hydroxylated α-Al2O3(0001), with 15.3 bridging OH per nm², loss peak (mostly the O-H stretch of hydrogen-bonded OH bonded to two Al) in the infrared difference spectrum (after less before, reacting groups only, field normal to the surface, 20 cm-1 line width) of the step O-H* + O-SiMe2(NMe2)* → (O)2SiMe2* + HNMe2 (earlier: SiMe2(NMe2)2 binds at O-H and loses NMe2 as HNMe2), 1.4 nm² cell by r2SCAN+rVV10 (remark: not checked against measurements; the product may have lower forms) → decrease in IR intensity per cell (single-line equivalent, matched by peak height) 500 km/mol
bare Mo(110), loss peak (mostly the umbrella of CH3 bonded to C; the higher in wavenumber of 2 such) in the infrared difference spectrum (after less before, reacting groups only, field normal to the surface, 20 cm-1 line width) of the step Et* → CH2=CH2* + H* (earlier: Et is adsorbed alone), 1.1 nm² cell by r2SCAN+rVV10 (remark: not checked against measurements; the product may have lower forms) → decrease in IR intensity per cell (single-line equivalent, matched by peak height) 3.7 km/mol
bare Ir(111), loss peak (mostly the rock of CH3 bonded to O) in the infrared difference spectrum (after less before, reacting groups only, field normal to the surface, 20 cm-1 line width) of the step OMe* + H* → MeOH (earlier: MeOH dissociates at a bond to H), 1.0 nm² cell by r2SCAN+rVV10 (remark: not checked against measurements; the product may have lower forms) → decrease in IR intensity per cell (single-line equivalent, matched by peak height) 7.4 km/mol
clean (0001) surface of ruthenium, loss peak (mostly the symmetric C-H stretch of CH3 bonded to Si) in the infrared difference spectrum (after less before, reacting groups only, field normal to the surface, 20 cm-1 line width) of the step Cl* + SiMe3* → SiMe3Cl (earlier: SiMe3Cl dissociates at its bond to Cl), computational cell 1.0 nm² in area by r2SCAN+rVV10 (remark: not checked against measurements; the product may have lower forms) → decrease in IR intensity per cell (single-line equivalent, matched by peak height) 9.8 km/mol
H-saturated Si(100)-2×1 (two H per dimer, one on each Si), loss peak (mostly the Si-H stretch of SiH bonded to three Si) in the infrared difference spectrum (after less before, reacting groups only, field normal to the surface, 20 cm-1 line width) of the step Si-H* + Mo(NtBu)2(NMe2)2 → Si-Mo(NtBu)2(NMe2)* + HNMe2, computational cell 1.2 nm² in area by r2SCAN+rVV10 (remark: not checked against measurements; the product may have lower forms) → decrease in IR intensity per cell (single-line equivalent, matched by peak height) 70 km/mol
(101)-oriented alpha-cristobalite SiO2 with 4.9 Q3 Si-OH surface sites per nm², loss peak (mostly the antisymmetric Si-O stretch of O bonded to two Si) in the infrared difference spectrum (after less before, reacting groups only, field normal to the surface, 20 cm-1 line width) of the step O-SiMe3* + ZrCl4 → O-ZrCl3* + SiMe3Cl (earlier: SiMe3(NMe2) binds at O-H and loses NMe2 as HNMe2), computational cell 1.6 nm² in area by r2SCAN+rVV10 (remark: not checked against measurements; the product may have lower forms) → decrease in IR intensity per cell (single-line equivalent, matched by peak height) 350 km/mol
a-Si3N4 surface (4.3 NH2 nm⁻², 4.3 NH nm⁻²), loss peak (mostly the scissor of NH2 bonded to Si; the lower in wavenumber of 2 such) in the infrared difference spectrum (after less before, reacting groups only, field normal to the surface, 20 cm-1 line width) of the step N-H* + SiMe3(NMe2) → N-SiMe3* + HNMe2, computational cell 1.2 nm² in area by r2SCAN+rVV10 (remark: not checked against measurements; one small patch, and a learned potential made the glass; the product may have lower forms) → decrease in IR intensity per cell (single-line equivalent, matched by peak height) 8.1 km/mol